DFT results

* CaMgPd (Pnma): r2SCAN+rVV10 shear modulus 25 GPa, Young's modulus 64 GPa
* BaAg2GeS4 (I-42m), (001) surface: r²SCAN surface energy 0.35 J/m2
* LiEr3In4 (Im-3m): r2SCAN+rVV10 formation energy -0.53 eV/atom
* Ba3O2Br (01-12) surface (P-3m1): r²SCAN work function 2.48 eV
* K3TeF7 (P4/mbm): r2SCAN+rVV10 density 3.35 g/cm³, energy above competing phases 104 meV/atom, cohesive energy 3.69 eV/atom
* YZr2N3 (Immm), (103) surface: r²SCAN adsorption energy of whole H2 in r2SCAN -0.10 eV
* Ti4AlSi7 (I-4m2): r²SCAN shear modulus 116 GPa, Young's modulus 270 GPa
* KZnAs (P63/mmc): r2SCAN+rVV10 density 3.86 g/cm³, energy above competing phases -100 meV/atom, cohesive energy 2.48 eV/atom
* Zr4TaC4 (I4/m): r²SCAN (remark: the magnetic order is undecided) largest atomic moment 0.11 μB, magnetisation 0.03 T, size of the spin polarisation at Fermi level 4 %
* Ti8N5 (P-4m2): r²SCAN adsorption energy of H by r2SCAN -0.871 eV
* MnFe3Si4 (R3): PBEsol volume 10.8 Å³/atom
* Al2SeO6 (P42/mnm): HSEsol calculated band gap 3.93 eV
* BeAl2SiN4 (Pc): a search for surface states (r2SCAN) calculated part of the gap that surface states fill 2.24 eV, calculated reach of filled surface states into the gap 0.47 eV, calculated reach of empty surface states into the gap 1.77 eV
* Y2Ni3In5 (Cmc21): r²SCAN formation energy -0.44 eV/atom
* V2GeC (P63/mmc), (20-23) surface: r²SCAN surface energy 2.10 J/m2
* DyCu4Ga8 (I4/mmm): r²SCAN shear modulus 38 GPa, Young's modulus 101 GPa
* beta-indium sulphide, Ca dopant on an In site: r2SCAN, against HSE06's band edges defect's donor level, below the conduction-band bottom 1.10 eV, defect's acceptor level, above the valence-band top 0.77 eV, defect's deepest level, from the nearer band edge 0.77 eV
* ordered Cd0.8Zn0.2S (R3m): r2SCAN+rVV10 shear modulus 18 GPa, Young's modulus 49 GPa
* VMnFe4Si2 (01-18) surface (R-3m): r²SCAN surface energy 2.40 J/m2
* NaYTe2 (R-3m): a fit to the RPA's screening (on r2SCAN's bands) inverse range of the screening 1.15 Å⁻¹
* bismuth-II: r2SCAN+rVV10 density 10.45 g/cm³, energy above competing phases 67 meV/atom, cohesive energy 2.46 eV/atom, states at Fermi level 0.51 per eV per atom [observed: Bi (R-3m): cohesive energy = 207.1 kJ/mol, or 2.146 eV per atom (enthalpy of atomization at 298 K); Bi (rhombohedral, R-3m): density = 9.8 g/cm³ (298 K)]
* Sc2Pt4Al3 (Cmce): r²SCAN volume 16.5 Å³/atom
* CaAu2Ga (Pnma): r²SCAN density 10.29 g/cm³, energy above competing phases -9 meV/atom, cohesive energy 3.61 eV/atom, states at Fermi level 0.26 per eV per atom
* V2RuGe (331) surface (F-43m): r²SCAN surface energy 2.03 J/m2
* YAg3P2S8 (C2/c): r2SCAN+rVV10 calculated least direct gap 2.28 eV
* HfBeSi (P63/mmc): r²SCAN volume 14.0 Å³/atom
* LaMnO(AsO4) (P-1): r²SCAN shear modulus 19 GPa, Young's modulus 53 GPa
* C2N2 (ethanedinitrile) (Pbca): r2SCAN+rVV10 shear modulus 4 GPa, Young's modulus 11 GPa
* Zr2N2Te (P63/mmc): r²SCAN formation energy -1.66 eV/atom
* Ce2FeRu3 (R-3m), (01-12) surface: r2SCAN+rVV10 surface energy 1.90 J/m2
* K2Hg2NiBr8 (C2/m): r2SCAN+rVV10 density 5.15 g/cm³, energy above competing phases 69 meV/atom, cohesive energy 2.51 eV/atom
* VMo4Ge3 (I4/mcm): r²SCAN formation energy -0.20 eV/atom